{"formula": "MgAg4In", "sg": "C2/m", "xc": "r2SCAN, with independent particles", "film's extinction coefficient k at 248 nm": 1.72, "film's refractive index n at 248 nm": 0.86}
{"formula": "GdLa2O3", "sg": "#164", "xc": "r2SCAN", "free path beyond which half of the heat is carried at 300 K by the Boltzmann equation in r2SCAN [nm]": 88.2, "share of the heat-carrying phonons' scattering that is by four-phonon collisions at 300 K by the Boltzmann equation in r2SCAN [%]": 30.8, "share of the lattice thermal conductivity in r2SCAN at 300 K that is left in grains of 50 nm [%]": 39.4}
{"formula": "BeHfTe", "sg": "#63", "xc": "the Boltzmann equation for a metal (r2SCAN, scaled by Ziman's formula, with PBEsol's spin-orbit correction)", "phonon-limited resistivity at 77 K by Ziman's formula in r2SCAN, with any correction for spin-orbit coupling [μΩ cm]": 5.30}
{"formula": "full-Heusler GeMnPd2", "xc": "r2SCAN", "shear modulus [GPa]": 24, "Young's modulus [GPa]": 68}